DFT results

formula & symmetry & system & method & remark & result \\
\hline
trigonal Li2WF6 & P-31m & P-31m chemical order, 67% hetero-pairs & OFR2 & doubtful: the average over energy may be far from the value at the Fermi level itself, and can even change the other way & density of states within about 0.4 eV of the Fermi level 0.900 states/eV per atom \\
AgMg5 & I4/mcm & on the lattice of AgIn5 & PBEsol & - & density of states within about 0.4 eV of the Fermi level 0.412 states/eV per atom \\
Mn2Ti3GaS8 & R-3m & - & PBEsol & not the ground state & density of states within about 0.4 eV of the Fermi level 0.518 states/eV per atom; spin polarisation near the Fermi level -27.83 %; shear modulus (Hill average) 31.16 GPa; Young's modulus (Hill average) 83.02 GPa; elastic constant C11 122.4 GPa; elastic constant C12 54.98 GPa \\
Pt16BiSb & C2/m & - & r2SCAN & - & density of states within about 0.4 eV of the Fermi level 0.939 states/eV per atom; shear modulus (Hill average) 42.93 GPa; Young's modulus (Hill average) 121.3 GPa; Poisson's ratio (Hill average) 0.413; longitudinal speed of sound in a polycrystal 3.814 km/s; transverse speed of sound in a polycrystal 1.470 km/s \\
rhombohedral Ge3Bi2Se3Te3 & R3m & - & vdW-DF-C09 & - & density of states within about 0.4 eV of the Fermi level 0.211 states/eV per atom \\
orthorhombic TiCoSi & Pnma & ε = +2% along [100], all other strain components zero & WC & - & density of states within about 0.4 eV of the Fermi level 0.762 states/eV per atom \\
rhombohedral CeIr3 & R-3m & - & r2SCAN & - & density of states within about 0.4 eV of the Fermi level 1.387 states/eV per atom \\
monoclinic V4CoSe8 & C2/m & - & r2SCAN & - & density of states within about 0.4 eV of the Fermi level 0.434 states/eV per atom; spin polarisation near the Fermi level 83.49 %; largest spin moment on one atom 1.660 μB \\